First-principles data

RbC in Pnma, (010) surface, 4.7 Å film by r2SCAN (remark: doubtful: it includes the strain energy of another functional's geometry) -> surface energy 0.18 J m⁻²
(001) Fe₃Co₂ surface in I4/mmm, No. 139, thickness t = 21.1 Å by PBEsol -> mean nearest-neighbour distance 2.414 Å, vertical distance between the film's topmost and bottommost nuclei 19.60 Å, shortest interatomic distance 2.389 Å